Calculated properties

Crystal  Space group  System  Functional  Remark  ⁹¹Zr Fermi contact term A_iso [MHz]
monoclinic O₂Zr  P2₁/c  F–Ge defect pair (Fᵢ–Ge(Zr)), charge 0, spin 1/2, about C1 symmetry, nucleus: Zr with 8 O at 2.05 to 2.38 Å, 2.23 Å from the atom with the most spin  HSE06 hybrid DFT  a lower, rearranged state exists; the isotropic part is numerically unsure by about 3 MHz; the isotropic part lacks core polarization  13.4